Calculated properties

* Po3Se4S2 [P1]: r2SCAN+D3(BJ) cell volume per atom 29 Å³/atom
* gold scandium sulfide (AuScS2) [No. 166]: MACE-MPA-0 (machine-learned potential) E_form -1.2 eV per atom
* Ti-Cu-Al compound Ti4CuAl5 [No. 187]: MS-PBEl cell volume per atom 16 Å³/atom
* SrMgPd2 [R-3m]: PBEsol Debye temperature from elastic constants 244.8 K
* HfSn2 [I4/mcm]: LDA density of states N(E) averaged over approximately EF ± 0.2 eV 0.526 states/eV per atom
* La-Cu-Ni compound La6Cu3Ni [No. 38]: MACE-MPA-0 (machine-learned potential) frequency of the highest optical mode at Γ in the computed cell 108.0 cm^-1
* TiCu3 [P4/mmm]: PET-OMat-S (machine-learned potential) cell volume per atom 13 Å³/atom
* Ru-Cu-Ag compound Ru2CuAg [No. 47], in the Ru2IrAg lattice: LDA density of states N(E) averaged over approximately EF ± 0.2 eV 1.413 states/eV per atom, average Fermi velocity 2.747 10⁵ m/s
* ordered Sc0.6In0.4N [No. 71]: r2SCAN (remark: without LO-TO splitting) highest-frequency Γ mode without LO–TO splitting 618 cm^-1
* Sn2GeSi [P-6m2]: SevenNet-l3i5 (machine-learned potential) elastic stiffness coefficient c44 16.03 GPa, Voigt-Reuss-Hill Poisson ratio ν_VRH 0.338, Vickers hardness (empirical model) 2.891 GPa, longitudinal wave speed cL in a polycrystal 3.987 km s⁻¹, transverse elastic wave velocity in the polycrystal 1.972 km s⁻¹, Debye temperature from elastic constants 215.8 K
* yttrium platinum nitride (Y2PtN2) [No. 139]: MACE-MPA-0 (machine-learned potential) elastic stiffness coefficient c44 66.20 GPa, Voigt-Reuss-Hill Poisson ratio ν_VRH 0.226, longitudinal wave speed cL in a polycrystal 4.994 km s⁻¹, transverse elastic wave velocity in the polycrystal 2.971 km s⁻¹, Debye temperature from elastic constants 394.6 K
* AlInPSb [No. 160]: r2SCAN density of states N(E) averaged over approximately EF ± 0.2 eV 0.025 states/eV per atom
* Zr-Co-Pt-Zn compound ZrCoPtZn [No. 216]: PBEsol+DMFT long-time d-shell moment in the paramagnet (maximum over sites) 0.822 μB, maximum equal-time d-shell moment 1.556 μB, effective mass enhancement 2.470
* L12 Pd3Ti, uniaxially strained by +3% along [111], zero transverse strain: PBEsol lowest zone-center optical phonon frequency (negative if imaginary) 116.8 cm^-1
* Ti-Zn-Ga compound TiZnGa [No. 187]: SevenNet-l3i5 (machine-learned potential) elastic stiffness coefficient c44 40.45 GPa, Voigt-Reuss-Hill Poisson ratio ν_VRH 0.369, longitudinal wave speed cL in a polycrystal 5.040 km s⁻¹, transverse elastic wave velocity in the polycrystal 2.294 km s⁻¹, Debye temperature from elastic constants 307.8 K
* Ca-Mg-Al compound CaMg2Al2 [No. 139]: LDA cell volume per atom 23 Å³/atom
* barium metatantalate [No. 55]: LAK electron effective mass 3.30 m_0
* Y-Pd-Ag compound YPdAg4 [No. 216], in the CaPdAg4 lattice: HSE06 calculated Eg 0.0 eV
* CaCu2S3SeSi [No. 8]: QSGW calculated minimum vertical band gap 3.490 eV
* Ta-Nb-V compound Ta2Nb3V [No. 166]: mBEEF calculated Eg 0.0 eV
* Nb3W3Mo3Mn2Fe [Imm2]: r2SCAN (remark: doubtful) density of states N(E) averaged over approximately EF ± 0.4 eV 0.561 states/eV per atom, spin polarisation near the Fermi level 12.03 %, frequency of the highest optical mode at Γ in the computed cell 269.5 cm^-1, largest atomic spin magnetic moment 2.303 μB, alloy formation enthalpy from the F-43m parent compounds NbWMoMn and NbWMoFe 3.950 meV/atom
* ZrAu2 [I4/mmm], on the lattice of NbAu2: BLYP density of states N(E) averaged over approximately EF ± 0.2 eV 0.821 states/eV per atom, average Fermi velocity 5.615 10⁵ m/s
* RbKPdBr4 [Pmmm]: r2SCANh calculated minimum vertical band gap 2.320 eV
* cadmium zinc germanide (CdZnGe) [No. 63]: AM05 (remark: doubtful: the cell's symmetry or starting geometry may have kept it from a lower structure) cell volume per atom 19 Å³/atom